tetragonal ScCuSe2 (P-42_1m, #113)
functional: MACE-MPA-0 (machine-learned potential)
ΔH_f: -1.10 eV atom⁻¹

Ni3PdIn4 (Im-3m)
functional: HSE06
remark: without LO-TO splitting
highest-frequency Γ mode without LO–TO splitting: 205 cm-1

tetragonal Ir2CuAl (P4/mmm, #123)
functional: PBEsol
lowest zone-centre optic mode frequency (negative when imaginary): 72.38 cm-1
phonon resistivity ρ_ph perpendicular to c at T = 300 K: 17.78 μΩ-cm
ρ_ph(300 K) along c: 17.81 μΩ-cm
λ_ep: 0.349
electron mean free path at 300 K: 4.970 nm

Lu2PtAl3 (R-3m)
functional: LDA
electronic density of states near the Fermi level (within about 0.2 eV): 0.575 states/eV per atom

hexagonal NaZnP (P-6m2, #187)
functional: PBEsol
mean atomic volume: 20.3 Å3/atom

Sr2Mn2OTe2F2 (I4/mmm), -1.5% uniaxial strain along [110]
functional: PBEsol
mean atomic volume: 19.1 Å3/atom

orthorhombic CdHg3Se2Te2 (Cmm2, #35)
functional: vdW-DF3-opt1
ΔH_f: -0.18 eV atom⁻¹

orthorhombic Sr2Ag (Pnnm, #58)
functional: WC
electronic density of states near the Fermi level (within about 0.2 eV): 0.683 states/eV per atom

monoclinic Cs2KSc3Te6 (C2/m, #12)
functional: PBEsol
mean atomic volume: 33.6 Å3/atom

tetragonal CdHg2ZnTe4 (P-4m2, #115), -2% (110) biaxial strain
functional: r2SCAN
calculated minimum direct band gap: 0.344 eV

monoclinic Lu2Se3 (C2/c, #15)
functional: WC
calculated minimum direct band gap: 1.290 eV

cubic HfRuIrAl (F-43m, #216), fixed TiRuIrAl cell
functional: PBEsol
lowest zone-centre optic mode frequency (negative when imaginary): 205.4 cm-1